Simulation summary

At the DFT (PBEsol) level, I substituting for S (I(S)) in titanium monosulfide (space group P-6m2) (1 out of 27) shows a density of states within about 0.4 eV of the Fermi energy of 0.340 states/eV per atom.

At the DFT (PBEsol) level, a neutral vacant Si site (Va(Si)) in CaFe2Si2 (space group I4/mmm) (25 atoms per supercell) shows a density of states within about 0.4 eV of the Fermi energy of 0.841 states/eV per atom, a spin polarization ratio near the Fermi energy of -11.96 %, a total magnetization of the cell of 5.582 μ_B and a max. atomic spin moment ms of 1.663 μ_B.

At the DFT (PBEsol) level, HfZrTi2N4 (space group R-3m) shows a density of states within about 0.4 eV of the Fermi energy of 0.375 states/eV per atom.

According to r²SCAN+D3(BJ), a neutral vacant Pt site (Va(Pt)) (site 1 of 2) in TaPt3Se8 (space group P-3m1) (36 atoms per supercell) has a density of states within about 0.4 eV of the Fermi energy of 0.426 states/eV per atom.

According to hybrid DFT (HSE06), Sb4P3Se (space group Pm) (remark: doubtful: it relaxed to a cell whose proportions differ from the given one's by over 8%) has a density of states within about 0.4 eV of the Fermi energy of 0.252 states/eV per atom.

At the DFT (r2SCAN) level, Ti2Pt3Pd3 (space group P6_3/mmc) shows a density of states within about 0.4 eV of the Fermi energy of 0.356 states/eV per atom.

According to r²SCAN+SOC, Ca4CdAg3 (space group Im-3m) has a density of states within about 0.4 eV of the Fermi energy of 0.669 states/eV per atom.

At the hybrid DFT (HSE06) level, Fe substituting for Ru in layered perovskite Sr2RuO4 (space group I4/mmm) (1 in 5) (remark: doubtful: the average over energy may be far from the value at the Fermi level itself, and can even change the other way) shows a density of states within about 0.4 eV of the Fermi energy of 0.090 states/eV per atom.

According to DFT (r2SCAN), C substituting for N (site 3 of 3) in Ga8N3P3Sb2 (space group P1) (1 in 6) has a density of states within about 0.4 eV of the Fermi energy of 0.064 states/eV per atom.

At the hybrid DFT (HSE06) level, Cu substituting for Si (Cu(Si)) in tantalum disilicide (space group P3_212) (1 out of 18) shows a density of states within about 0.4 eV of the Fermi energy of 0.215 states/eV per atom.

According to hybrid DFT (HSE06), Au4Ga3Sb3 (space group P3m1) has a density of states within about 0.4 eV of the Fermi energy of 0.298 states/eV per atom.

According to hybrid DFT (HSE06), O substituting for C (O(C)) in Mo2Ga2C (space group P6_3/mmc) (with 25% oxygen) (remark: doubtful: the cells may differ in a second way, such as a distortion that only some of them made, so their differences needn't come from the stated change) has a density of states within about 0.4 eV of the Fermi energy of 0.351 states/eV per atom.

According to DFT (r2SCAN), Hf4TaMo3Ge4 (space group Pm) has a density of states within about 0.4 eV of the Fermi energy of 0.326 states/eV per atom and an enthalpy of mixing ΔH_mix from the Pnma end members HfMoGe and HfTaGe of -23.96 meV atom⁻¹.

According to r²SCAN+rVV10, Sb substituting for In (Sb(In)) (6-fold site) in In3Se4 (space group R-3m) (1 out of 12) has a density of states within about 0.4 eV of the Fermi energy of 0.249 states/eV per atom.

At the DFT (PBEsol) level, Sr substituting for Lu (Sr(Lu)) in Lu3TlC (space group Pm-3m) (1 out of 24) shows a density of states within about 0.4 eV of the Fermi energy of 0.461 states/eV per atom.

At the DFT (r2SCAN) level, MnVSn2Se8 (space group P-1) (remark: not the ground state) shows a density of states within about 0.4 eV of the Fermi energy of 0.409 states/eV per atom, a spin polarization ratio near the Fermi energy of 48.54 % and a max. atomic spin moment ms of 3.501 μ_B.

According to AM05, W substituting for Zr (W(Zr)) (next to 6 N) in HfZr3CN3 (space group P4mm) (1 out of 12) has a density of states within about 0.4 eV of the Fermi energy of 0.303 states/eV per atom.

According to GFN1-xTB (tight binding), Sc substituting for In in Ti3InS6 (space group R-3) (1 in 4) has a density of states within about 0.4 eV of the Fermi energy of 2.143 states/eV per atom.

At the r²SCAN+SOC level, a neutral Ti vacancy (11-fold site) in Ti6AuAs2 (space group P31m) (27-atom cell) (remark: doubtful: a label or description may not fit the structure that was computed) shows a density of states within about 0.4 eV of the Fermi energy of 0.839 states/eV per atom.

At the DFT (PBEsol) level, S substituting for C (S(C)) (next to 6 W) in NbW2C3 (space group P-6m2) (1 out of 12) shows a density of states within about 0.4 eV of the Fermi energy of 0.317 states/eV per atom.

According to hybrid DFT (HSE06), HfCr2Al5 (space group C2/m) has a density of states within about 0.4 eV of the Fermi energy of 0.356 states/eV per atom.

At the DFT (r2SCAN) level, Ta2MnOs (space group P4/mmm) shows a density of states within about 0.4 eV of the Fermi energy of 0.767 states/eV per atom and a max. atomic spin moment ms of 0.000 μ_B.

According to DFT (r2SCAN), Ta substituting for Ti (Ta(Ti)) (next to 12 Ti) in Ti4Zn (space group I4/mmm) (1 out of 20) has a density of states within about 0.4 eV of the Fermi energy of 1.138 states/eV per atom.

According to DFT (r2SCAN), a neutral vacant Cu site (Va(Cu)) (next to 1 Au, 1 Cu and 6 Sn) in AuCuSn2 (space group P-3m1) (36 atoms per supercell) has a density of states within about 0.4 eV of the Fermi energy of 0.334 states/eV per atom.